DFT results

* polar orthorhombic (Pca21) HfO2 with Sr on 3.12% of the cation sites, compensating vacancies on 1.56% of the O sites and uncompensated vacancies on 1.56% of the O sites, stress-free, one quasi-random Hf31SrO62 cell, single domain, axis 1 the long one and 3 along the polarization as counted from fluorite: DFT-PBEsol (remark: not checked against measurements) elastic stiffness constant C11 366 GPa, elastic stiffness constant C22 365 GPa, elastic stiffness constant C33 361 GPa, elastic stiffness constant C23 122 GPa, elastic stiffness constant C13 115 GPa, elastic stiffness constant C12 144 GPa
* Pca2₁ HfO2 with 3.12% Y on cation sites and 1.56% F on anion sites, fully relaxed, one Hf31YO63F special quasirandom structure (SQS), single-domain, x_1 along the long axis and x_3 along P, with P referenced to fluorite: DFT-HSE06 (remark: not checked against measurements) elastic stiffness constant C11 375 GPa, elastic stiffness constant C22 417 GPa, elastic stiffness constant C33 409 GPa, elastic stiffness constant C23 133 GPa, elastic stiffness constant C13 106 GPa, elastic stiffness constant C12 143 GPa
* polar orthorhombic (Pca21) HfO2 with Mg on 6.25% of the cation sites and Nb on 12.5% of the cation sites, stress-free, one quasi-random Hf26Nb4Mg2O64 cell, single domain, axis 1 the long one and 3 along the polarization as counted from fluorite: DFT-HSE06 (remark: not checked against measurements) elastic stiffness constant C11 305 GPa, elastic stiffness constant C22 395 GPa, elastic stiffness constant C33 392 GPa, elastic stiffness constant C23 121 GPa, elastic stiffness constant C13 76 GPa, elastic stiffness constant C12 114 GPa
* Pca2₁ Hf0.5Zr0.5O2 with La on 6.25% and Ta on 6.25% of the cation sites, (001) film with εxx = εyy = +2% in the film plane, one quasirandom Hf14Zr14La2Ta2O64 supercell, monodomain, index 1 for the long axis, index 3 for the polarization direction relative to fluorite: DFT (LDA) (remark: not checked against measurements) elastic stiffness constant C11 276 GPa, elastic stiffness constant C22 365 GPa, elastic stiffness constant C33 335 GPa, elastic stiffness constant C23 117 GPa, elastic stiffness constant C13 87 GPa, elastic stiffness constant C12 96 GPa